DFT results

| formula | system | theory | remark | ¹⁷O QCC (C_Q) [MHz] | electric-field-gradient (EFG) asymmetry η |
|---|---|---|---|---|---|
| amorphous InGaZnO4 | O atom (neighbours Ga at 2.04 Å (which has 5 O), In at 2.08 Å (5 O), In at 2.09 Å (5 O), Zn at 2.26 Å (5 O); 2.48 Å from the defect) at interstitial H (charge -1; as H on metal; nearest metals Zn at 1.6 Å, Ga at 1.8 Å, Ga at 2.7 Å, In at 3.1 Å and Ga at 3.3 Å) | r2SCAN | such values missed their lab check; a learned potential made the glass; usually not the lowest form at this charge | 3.79 | 0.08 |